First-principles data

We ran HSE on the (110) facet of Ba-Sr-Zn compound BaSr2Zn (P4mm) (11.4 Å thick film) (remark: doubtful: it includes the strain energy of another functional's geometry) and found that its surface energy per unit area is 0.4 J/m^2.
We ran GGA-PBEsol on the (100) facet of Sr-Mg-Pt-In compound SrMg2PtIn (I4mm) (13.1 Å thick film) and found that its surface energy per unit area is 0.8 J/m^2.
When the (110) surface of WCo2Al (P4/mmm) (3.8 Å film) is calculated with r2SCAN+rVV10, the surface energy per unit area is 3.2 J/m^2.
We ran r²SCAN on the (110) facet of Nb-W-Mo compound Nb4W3Mo4 (C2/m) (13.3 Å thick film) and found that its surface energy per unit area is 3.1 J/m^2.
When the (0001) facet of Sc-Co-Cu compound Sc4Co2Cu (R-3m) (14.1 Å thick film) is calculated with r2SCAN+rVV10, the surface energy per unit area is 1.3 J/m^2.
When the (11-20) facet of LaAuO (lanthanum gold oxide) (R-3m) (6.1 Å thick film) is calculated with r²SCAN, the surface energy per unit area is 0.8 J/m^2.
We ran r²SCAN on the (11-20) facet of La2BiTe (lanthanum bismuth telluride) (R-3m) (4.6 Å thick film) and found that its surface energy per unit area is 0.8 J/m^2.
When the (110) surface of AgCuAl3 (I4mm) (7.9 Å film) is calculated with r²SCAN, the surface energy per unit area is 1.2 J/m^2.
When the (110) facet of Fe-Co-Pt-Ni compound FeCoPt4Ni4 (P4mm) (7.5 Å thick film) is calculated with HSE (remark: doubtful: it includes the strain energy of another functional's geometry), the surface energy per unit area is 1.9 J/m^2.
When the (100) surface of BaAg2In2 (P4/nmm) (4.8 Å film) is calculated with r2SCAN+SOC (remark: doubtful: it includes the strain energy of another functional's geometry), the surface energy per unit area is 0.7 J/m^2.
When the (10-10) surface of Ba2MgF6 (P-3m1) (5.0 Å film) is calculated with GGA-PBEsol, the surface energy per unit area is 0.7 J/m^2.
We ran vdW-DF-C09 on the (100) facet of Ir-Co compound Ir3Co (Imm2) (8.1 Å thick film) (remark: doubtful: it includes the strain energy of another functional's geometry) and found that its surface energy per unit area is 4.0 J/m^2.